Task: estimate the r2SCAN+rVV10 result for the (02-21) PtICl surface [R-3m].
Answer: surface energy γ 0.18 J m⁻²

Q: What does r2SCAN give for the (112) CaPdHg<sub>5</sub> surface [P4/mmm]?
A: The electron work function is 3.79 eV.

Task: estimate the r2SCAN+rVV10 result for ZrGeO<sub>4</sub> [I4<sub>1</sub>/a].
Answer: B<sub>0</sub> 234 GPa
In experiments on it, the bulk modulus is 238 GPa.

Task: estimate the a calculation of effective masses (r2SCAN on HSE06's structure, without spin-orbit coupling) result for chalcopyrite-type CuPN<sub>2</sub>.
Answer: energy separation between the CBM and the opposite-spin conduction band edge 0.00 eV, vertical energy gap from the conduction band edge to the next band up 0.24 eV, minimum splitting between the top two valence bands near the VBM 0.00 eV, effective hole mass m<sub>h</sub>* along the direction of smallest mass 3.40 m₀, hole effective mass in the heaviest direction 6.32 m₀ and magnitude of the exchange splitting of the valence band edge 0.00 eV

Q: What does r2SCAN (on a learned potential's structures, which DFT didn't relax again where its forces were small, with any size correction from that potential's own relaxations) give for LaPtSbO<sub>6</sub> [P312] (remark: here with no correction for the supercell's size)?
A: The diffusion barrier of interstitial copper along the most favourable path is 0.382 eV.

Q: What does r2SCAN+rVV10 give for Ga<sub>2</sub>Si<sub>2</sub>O<sub>7</sub> [C2/c]?
A: The mass density is 4.26 g cm⁻³, the E<sub>hull</sub> (compound itself excluded from the hull) is 23 meV atom⁻¹ and the atomisation energy per atom is 5.86 eV per atom.

Q: What does HSE06 give for BaZnOTe [Cmcm]?
A: The calculated minimum direct energy gap is 2.54 eV.

Q: What does a search for surface states (r2SCAN+rVV10) give for MgTiN2 [R-3m]?
A: The calculated energy depth to which empty surface states extend into the bandgap is 0.00 eV, the calculated in-gap extent of occupied surface states above the bulk VBM is 0.00 eV and the calculated combined extension of occupied and unoccupied surface states into the gap is 0.00 eV.

Q: What does HSE06 give for BaCdAs<sub>2</sub>O<sub>7</sub> [P-1]?
A: The calculated energy band gap is 4.66 eV.

Q: What does LDA give for NaHgGe [P21/c]?
A: The total magnetic moment per atom is 0.00 μB/atom.

Task: estimate the r2SCAN+rVV10 result for HfSe<sub>3</sub> [P2<sub>1</sub>/m].
Answer: average volume per atom 23.6 Å^3/atom

Q: What does r2SCAN give for a dilute solid solution of antimony in Mo<sub>3</sub>Si<sub>4</sub> [I4/mmm]?
A: The dilute heat of solution of Sb is 1.42 eV, the solution energy of Sb at the solubility limit is 1.42 eV and the ΔV<sub>rel</sub>(Sb) is 9.1 Å^3.

Task: estimate the r2SCAN result for the (221) CsCl-type FeSi surface (no spin).
Answer: surface energy γ 2.39 J m⁻²

Q: What does r2SCAN give for the (221) L12 Cu<sub>3</sub>Al surface?
A: The electron work function is 4.64 eV.

Q: What does r2SCAN give for SrAlSiN3 [Pmc21]?
A: The calculated minimum direct energy gap is 3.79 eV.

Q: What does r2SCAN give for CaLa<sub>2</sub>CoO<sub>6</sub> [R-3] (remark: the magnetic order is undecided)?
A: The site magnetic moment (max.) is 0.87 μ_B, the net magnetization is 0.09 T and the energy by which FM order is favored over the best competing order is 0.0 meV per magnetic atom.

Task: estimate the r2SCAN result for YHf<sub>3</sub>Ir<sub>2</sub> [Fd-3m].
Answer: elastic shear modulus 36 GPa and Young modulus 98 GPa

Q: What does r2SCAN+rVV10 give for Hf<sub>6</sub>N<sub>5</sub> [C2/m]?
A: The particle elongation (Gibbs–Wulff construction) is 1.01, the degree of flatness of the equilibrium particle shape is 1.01, the proportion of the equilibrium particle surface occupied by the dominant facet type is 63 %, the weighted surface energy γ̄ (Wulff shape) is 1.99 J m⁻², the formation energy ΔE<sub>f</sub> for a 5 nm crystallite is -1.596 eV per atom and the sphericity of the equilibrium crystal shape is 0.83.

Task: estimate the the study of adsorption in HSE06+D4 (starting from r2SCAN's structures) result for the (110) LiAlSi surface [F-43m] (remark: at this coverage).
Answer: E<sub>ads</sub>(H) from HSE06+D4 -0.14 eV

Task: estimate the r2SCAN result for NbVO<sub>5</sub> [P4/nmm].
Answer: electronic contribution to the dielectric constant from r2SCAN 5.00

Q: What does r2SCAN give for Mo<sub>2</sub>Co [I4/mcm]?
A: The elastic shear modulus is 118 GPa and the Young modulus is 306 GPa.

Task: estimate the r2SCAN+rVV10 result for MgZn<sub>2</sub>S<sub>3</sub> [Cmc2<sub>1</sub>].
Answer: average volume per atom 20.4 Å^3/atom

Q: What does r2SCAN+rVV10 give for Cu<sub>3</sub>ZrSe<sub>3</sub> [P-1] (elements: metals)?
A: The lowest antisite pair formation energy is 1.01 eV.

Task: estimate the r2SCAN+rVV10 result for the (110) Sc<sub>5</sub>Cu<sub>4</sub>Ag surface [P4/mmm].
Answer: electron work function 3.68 eV

Task: estimate the r2SCAN+rVV10, with faces that a learned potential relaxed and DFT didn't result for Cu<sub>2</sub>HgGeTe<sub>2</sub>Se<sub>2</sub> [C2].
Answer: E<sub>f</sub> (5 nm NP, from slabs relaxed by MLIP, not DFT) -0.098 eV per atom

Task: estimate the r2SCAN result for a S interstitial in Hf<sub>3</sub>C<sub>2</sub>O [C2/m] (remark: with the framework broken).
Answer: interstitial sulfur binding energy -0.02 eV

Task: estimate the r2SCAN+rVV10 result for Pd(BF<sub>4</sub>)F [P4/n].
Answer: mass density 4.15 g cm⁻³, E<sub>hull</sub> (compound itself excluded from the hull) -4 meV atom⁻¹ and atomisation energy per atom 4.51 eV per atom

Task: estimate the HSE06 result for geikielite (MgTiO<sub>3</sub>).
Answer: calculated minimum direct energy gap 5.33 eV
In experiments on it, the band gap is 3.7 eV (geikielite).

Q: What does DD-r2SCANH with spin-orbit coupling give for LaP<sub>3</sub>O<sub>9</sub> [C222<sub>1</sub>]?
A: The calculated energy band gap is 9.79 eV.

Task: estimate the r2SCAN result for CdZr<sub>4</sub>N<sub>3</sub> [P6<sub>3</sub>/mmc].
Answer: total magnetic moment per atom 0.00 μB/atom

Task: estimate the r2SCAN result for the (10-13) surface of Ti2Ni3Ge [P63/mmc].
Answer: surface energy γ 2.08 J m⁻²

Q: What does r2SCAN give for a neutral Pd vacancy in ScPd<sub>2</sub>Sb [Fm-3m]?
A: The M<sub>tot</sub>(with vacancy) − M<sub>tot</sub>(pristine) is 0.00 μ_B.